Calculated properties

- zinc thiogallate (ZnGa<sub>2</sub>S<sub>4</sub>) (Ama2): DFT-PBEsol (remark: doubtful: it includes the strain energy of another functional's geometry) energy of formation -0.72 eV/atom
- PbBaCs<sub>2</sub>I<sub>6</sub> (P4/mmm): PBE+D3 volume 55.3 Å³/atom